Computed values

We ran r²SCAN+rVV10 on cubic HoHg(110) grown on cubic ErNiSb(110) and found that its shortest distance across is 2.74 Å and its interface dipole is 0.16 eV.

We ran r²SCAN+rVV10 on Pm-3m ScRh3(100) on I-42d MgSiAs2(001) and found that its shortest distance across is 2.27 Å and its interface dipole is 0.11 eV.

We ran r²SCAN+rVV10 on Pnma Pt3Ge2(001) on Pnnm FeP2(010) and found that its shortest distance across is 2.27 Å and its interface dipole is -0.34 eV.

When cubic VN(100) grown on monoclinic Nb2O5(100) is calculated with r²SCAN+rVV10, the shortest distance across is 1.98 Å and the interface dipole is -1.19 eV.

We ran r²SCAN+rVV10 on hexagonal Zr(0001) grown on monoclinic La2Si2O7(011) and found that its shortest distance across is 2.13 Å and its interface dipole is 3.67 eV.

We ran r²SCAN+rVV10 on Fd-3m Bi2Ir2O7(111) on P-6m2 GaSe(0001) and found that its shortest distance across is 2.51 Å and its interface dipole is 0.03 eV.

We ran r²SCAN+rVV10 on tetragonal FePt(001) grown on cubic GeTe(100) and found that its shortest distance across is 2.49 Å and its interface dipole is -0.09 eV.

We ran r²SCAN+rVV10 on Fm-3m SnTe(100) on P43212 Y2Ge2O7(001) and found that its shortest distance across is 2.23 Å.

When Fd-3m Si(100) on P-43m Cu3TaS4(100) is calculated with r²SCAN+rVV10, the shortest distance across is 2.22 Å.

When orthorhombic SrSn(010) grown on monoclinic AlWO4(20-1) is calculated with r²SCAN+rVV10, the shortest distance across is 2.30 Å and the interface dipole is -2.81 eV.

We ran r²SCAN+rVV10 on tetragonal W5Si3(100) grown on tetragonal BaHI(001) and found that its shortest distance across is 2.83 Å and its interface dipole is 0.35 eV.

We ran r²SCAN+rVV10 on cubic Al(100) grown on orthorhombic Sr3P4(110) and found that its shortest distance across is 2.45 Å and its interface dipole is 1.30 eV.